DFT results

Crystal  Space group  Functional  Remark  Result
Cd1 La2 Zn3  P-6m2  PBEsol  doubtful: the cell and its end members may not have kept one structure  mixing enthalpy with respect to P6/mmm LaCd2 and P6/mmm LaZn2 22.52 meV/atom
Al1 C2 Mg1 W4  P-6m2  LDA  -  calculated electronic band gap 0.00 eV